Calculations on IrSc$_{2}$O$_{6}$(001) [P4$_{2}$/mnm] (18.7 Å film) with HSEsol+SOC yield a calculated VBM–CBM gap of 0.0 eV.
Calculations on Ge incorporated on the Nb sublattice in monoclinic lanthanum orthoniobate (1 in 4) with LDA (remark: doubtful: it includes the strain energy of another functional's geometry) yield a ΔE$_{sub}$ of 6.1 eV.
Calculations on Hg incorporated on the Cu sublattice in Cu$_{2}$CoSnSe$_{4}$ (copper cobalt tin selenide) [I$\bar{4}$2m] (1 in 8) with SCAN+rVV10 (remark: doubtful) yield a net μ$_{spin}$ per cell of 0.014 μ_B and a largest local magnetic moment (spin contribution) of 2.273 μ_B.
Calculations on S incorporated on the O sublattice (2-fold site) in V$_{2}$Sc$_{2}$O$_{7}$ [C2/m] (7.14% S) with HSE06 (remark: doubtful) yield a calculated largest energy gap near the Fermi level of 2.232 eV.
With r2SCAN, we obtain for Co incorporated on the Fe sublattice (site 2 of 2) in 6H-FeBaO$_{3}$ [P6$_{3}$/mmc] (1 in 6) a lattice parameter a of 5.634 Å, a c of 13.69 Å, a ⟨d$_{NN}$⟩ (dopant site, 6-fold coordination) of 1.913 Å and a relative change in mean atomic volume of 0.477 %.
Calculations on Mg$_{2}$CaSrLi$_{2}$Si$_{2}$N$_{6}$ [C2] with r2SCAN-L (remark: doubtful) yield an effective mass of electrons of 1.04 m_0.
With r2SCAN, we obtain for HfScGe$_{4}$(010) [Amm2] (5.7 Å film) a calculated VBM–CBM gap of 0.0 eV.
With PET-OMat-S (machine-learned potential), we obtain for Sc incorporated on the Er sublattice in elpasolite ErNaCs$_{2}$Cl$_{6}$ (1 in 4) a ΔE$_{sub}$ of 0.7 eV.
Calculations on FeNi$_{3}$(0001) [P6$_{3}$/mmc] (4.0 Å film) with r2SCAN+rVV10 yield a work function Φ of 5.0 eV.
Calculations on Pb incorporated on the In sublattice in InNbO$_{4}$ (indium orthoniobate) [C2/m] (1 in 6) with r2SCAN+rVV10 (remark: doubtful: it includes the strain energy of another functional's geometry) yield a ΔE$_{sub}$ of 2.9 eV.
With r2SCAN+SOC, we obtain for a neutral W-site vacancy (site 1 of 2) in AlMo$_{3}$W$_{2}$N$_{6}$ [P3m1] (48-atom cell) a mean density of states in a window of roughly ±0.4 eV centred on E$_{F}$ of 0.456 states/eV per atom.
With PBEsol, we obtain for Heusler AlPd$_{2}$Hf(110) (9.0 Å film) an E$_{surf}$ of 1.7 J/m².
Calculations on fluorite-type barium difluoride with WC yield a calculated VBM–CBM gap of 6.8 eV. Experiment gives it a band gap of 10.6 eV.
With r2SCAN+rVV10, we obtain for Hf incorporated on the Yb sublattice in YbH$_{2}$O$_{2}$Cl [P2$_{1}$/m] (25% Hf) a mean density of states in a window of roughly ±0.4 eV centred on E$_{F}$ of 1.791 states/eV per atom.
Calculations on Sc$_{2}$Sb$_{2}$SeS [P4mm] with PET-OMAD-S (machine-learned potential) yield a ΔH$_{mix}$ relative to ScSbS (P4/nmm) and ScSbSe (P4/nmm) of 9.577 meV atom⁻¹.
With LDA, we obtain for RbKCs$_{2}$Te$_{6}$ [Cm] (remark: doubtful: it includes the strain energy of another functional's geometry) a ΔE$_{f}$ of -0.7 eV atom⁻¹.
With PBEsol, we obtain for Rh substituting for Pt in VPt3 [Pm-3m] (1 in 24) a ΔE$_{sub}$ of 0.0 eV.
Calculations on Ga substituting for Al in Pt2PdAl [Fmmm] (1 in 8) with PET-MAD-S 1.6 (machine-learned potential) yield a ΔE$_{sub}$ of 0.9 eV.
Calculations on NiCoV [Imm2] with r2SCAN yield a V/N of 11 A^3/atom.
Calculations on La substituting for Ti in anatase TiO2 [I41/amd] (1 in 10) with PBEsol yield a calculated largest energy gap near the Fermi level of 2.113 eV and a calculated energy gap between occupied and unoccupied states of 0.000 eV. In experiments on undoped TiO2 (anatase, I41/amd), the band gap is 3.2 eV.
With r2SCAN, we obtain for TiTe (titanium(II) telluride) [P4/nmm] a mean density of states in a window of roughly ±0.2 eV centred on E$_{F}$ of 0.637 states/eV per atom and a Fermi velocity averaged over the Fermi surface of 2.363 10⁵ m/s.
With HSE06, we obtain for Ga$_{2}$ZnCuLa [I$\bar{4}$m2] a mean density of states in a window of roughly ±0.4 eV centred on E$_{F}$ of 0.333 states/eV per atom.
With optB88-vdW, we obtain for a sheet of WMoSe2Te2 [Cm] (2 layers) an ionization potential (IP) of 5.0 eV.
Calculations on a neutral Ru antisite on the Rh site (next to 12 Rh) in Rh$_{7}$Ru [Fm$\bar{3}$m] (32-atom cell, Rh-rich) with PBEsol yield a defect formation enthalpy ΔH$_{f}$ of -0.2 eV.
Calculations on I incorporated on the Te sublattice (4-fold site) in pyrite-type Ir$_{3}$Te$_{8}$ [R$\bar{3}$] (1 in 32) with r2SCAN yield a mean density of states in a window of roughly ±0.4 eV centred on E$_{F}$ of 0.264 states/eV per atom.
With N12, we obtain for a neutral Ir-site vacancy in Ga$_{3}$IrTa$_{2}$ [P6$_{3}$/mmc] (36-atom cell) (remark: doubtful: the average over energy may be far from the value at the Fermi level itself, and can even change the other way) a mean density of states in a window of roughly ±0.4 eV centred on E$_{F}$ of 0.518 states/eV per atom.
With HISS, we obtain for a (010) slab of Cu$_{2}$GeSe$_{3}$ (copper germanium selenide) [Cmc2$_{1}$] (10.1 Å film) a calculated VBM–CBM gap of 1.7 eV. As measured, bulk Cu2GeSe3 (monoclinic) has a band gap of 0.78 eV.
Calculations on WTiN(110) [I4$_{1}$md] (7.4 Å film) with rev-vdW-DF2 yield a work function Φ of 3.8 eV.
Calculations on Ir$_{5}$WV$_{4}$(110) [P4/mmm] (5.8 Å film) with r2SCAN yield an E$_{surf}$ of 3.3 J/m².
With r2SCAN+SOC, we obtain for Si substituting for Ge in Ca3Ru4Ge4 [I-43m] (1 in 12) (remark: doubtful: it includes the strain energy of another functional's geometry) a ΔE$_{sub}$ of -0.4 eV.
Calculations on neutral Ne in an interstitial position in Sn$_{3}$Y$_{2}$Sb [I4$_{1}$/amd] (24-atom cell, from the pure elements) with PBEsol yield a defect formation enthalpy ΔH$_{f}$ of 3.2 eV.
Calculations on Bi incorporated on the Te sublattice in SnGa$_{2}$Te [I$\bar{4}$2d] (1 in 10) with HSE06 yield a calculated largest energy gap near the Fermi level of 0.467 eV and a calculated energy gap between occupied and unoccupied states of 0.000 eV.